DFT results

Crystal, Symmetry, Functional, ρ_calc [g/cc], ⟨dNN⟩ [Å], Cell length a [Å], c lattice constant [Å], avg. NN distance at the H site (10 neighbors) [Å]
EuOH, "R-3m, no. 166", PBEsol, 7.092, 2.300, 3.819, 18.79, 2.550